DFT results

| Compound | Symmetry | Functional | Remark | Mixing energy relative to Mg₄STe₃ and Zn₄STe₃ in the Pmm2 structure [meV per atom] |
|---|---|---|---|---|
| Mg₃ZnSTe₃ | Pmm2 | HSE06 | doubtful: it includes the strain energy of another functional's geometry | -14.42 |